DFT results

When CdHg₇S₆Se₂ in P3m1, trigonal is calculated with MACE-MPA-0 (machine-learned potential), the C44 is 11.96 GPa, the VRH Poisson's ratio is 0.360, the polycrystalline P-wave velocity is 3.049 km s⁻¹, the polycrystalline transverse sound velocity is 1.425 km s⁻¹ and the Θ_D (elastic) is 157.4 K.
We ran HSE06 on La₃PbN₂ in I4/mmm, tetragonal and found that its calculated electronic band gap is 0.00 eV.
We ran r2SCAN on PdSnTeSe₃ in P2₁, monoclinic (uniaxial strain ∥ [010]: +2%) and found that its E(ε) − E(0) is 2.058 meV/atom and its uniaxial normal stress (compression negative) is 1.138 GPa.
When Li₂SiSeO₆ in R3, rhombohedral (keeping the Li₂SiTeO₆ lattice) is calculated with LDA, the electron effective mass is 0.76 m0.
When CrRh₂Te₄ in C2/m, monoclinic ((100) plane strained biaxially by -2%) is calculated with SevenNet-0 (machine-learned potential), the E(ε) − E(0) is 4.435 meV/atom and the mean in-plane stress σ_∥ (positive = tensile) is -1.457 GPa.
We ran r²SCAN+D3(BJ) on C₃H₅AuFN in P2₁/m, monoclinic and found that its E_f is -0.23 eV atom⁻¹.
When Mg2ZnAl in Amm2 is calculated with HSE06, the mean density of states in a window of roughly ±0.2 eV centred on E_F is 0.293 states/eV per atom and the mean magnitude of the group velocity on the Fermi surface is 11.50 10⁵ m/s.
We ran HSE06+BSE on TlSbF₆ in R3̄m, rhombohedral (R3̄m symmetry prior to optimization) and found that its binding energy E_b of the lowest-energy direct exciton is 2.789 eV, its lowest bright exciton energy is 4.045 eV and its n(589 nm) with excitonic effects is 1.713.